Zn on Si's site near the interface of pseudomorphic Si0.75Ge0.25 on Si(001) (2.0 Å into the Si from interface 1, at a site bonded to 4 Si) was studied in HISS (remark: one site in one model; the same calculation in HSE06 missed its lab check), where its thermodynamic charge transition level ε(0/-1) referenced to the Si0.75Ge0.25 valence band maximum equals 0.07 eV and its thermodynamic charge transition level ε(-1/-2) referenced to the Si0.75Ge0.25 valence band maximum equals 0.56 eV.